DFT results

indium gallium zinc oxide (R3m), Nb incorporated on the Zn sublattice (Nb_{Zn}), ordered model, q = +3, n_def = 1×10²⁰ cm⁻³, without phonon-carrier scattering / r²SCAN + T-matrix and Boltzmann transport (remark: this method missed its lab check on dopants that give free carriers; the defect's scattering is probably a little low; the real, disordered material conducts heat much less well) / lattice thermal conductivity at 300 K (along c): 12.8 W/(m K)
β-gallium(III) oxide (C2/m), Cd incorporated on the Ga sublattice (Cd_{Ga}), octahedral Ga site, -1 charge state, free-carrier scattering neglected, defect concentration 1×10²⁰ cm⁻³, directionally averaged / PBEsol (partly with r²SCAN force constants) + T-matrix and Boltzmann transport (remark: the same calculation in r2SCAN missed its lab check on dopants that give free carriers; the defect's scattering is probably a little low) / lattice thermal conductivity at 300 K (with only the defect's force-constant change): 15.0 W/(m K)
3C-silicon carbide, Fe incorporated on the Si sublattice (Fe_{Si}), +2 charge state with 2 unpaired e⁻, excluding scattering by free carriers / PBEsol (partly with r²SCAN force constants) + T-matrix and Boltzmann transport (remark: the same calculation in r2SCAN missed its lab check on dopants that give free carriers; the defect's scattering is probably a little low; leaves out scattering by the defect's spin or reorientation; may not be converged in the phonon mesh; from a small supercell, whose images affect the defect strongly) / lattice thermal conductivity at 300 K (1e17 defects/cm³): 482 W/(m K) / lattice thermal conductivity at 300 K (1e18 defects/cm³): 473 W/(m K) / lattice thermal conductivity at 300 K (1e19 defects/cm³): 412 W/(m K) / lattice thermal conductivity at 300 K (1e20 defects/cm³): 244 W/(m K) / lattice thermal conductivity at 300 K (1e21 defects/cm³): 108 W/(m K)
sapphire (aluminum oxide), S incorporated on the O sublattice (S_{O}), charge state +4, off-site S (interstitial–vacancy-like), free-carrier scattering neglected, defect concentration 1×10²⁰ cm⁻³, directionally averaged / HSE06 (partly with r²SCAN force constants) + T-matrix and Boltzmann transport (remark: the same calculation in r2SCAN missed its lab check on dopants that give free carriers; the defect's scattering is probably a little low) / lattice thermal conductivity at 300 K (free paths limited by boundaries to 20 nm): 9.00 W/(m K) / lattice thermal conductivity at 300 K (free paths limited by boundaries to 100 nm): 13.2 W/(m K) / lattice thermal conductivity at 300 K (free paths limited by boundaries to 1000 nm): 18.8 W/(m K)